DFT results

- MoVSe₄ (P6̄m2): rVV10 lowest zone-centre optic mode frequency (negative when imaginary) 22.96 cm⁻¹